Computed values

ωB97M-V//ωB97X-D3(BJ) predicts that the reaction of NbF4I with HI to form NbF3I2 and HF in the gas phase has an Eckart tunnelling factor κ at 100 °C for the highest TS of 1.2, an Eckart tunnelling factor κ at 200 °C for the highest TS of 1.1, an Eckart tunnelling factor κ at 300 °C for the highest TS of 1.1 and an Eckart tunnelling factor κ at 400 °C for the highest TS of 1.1.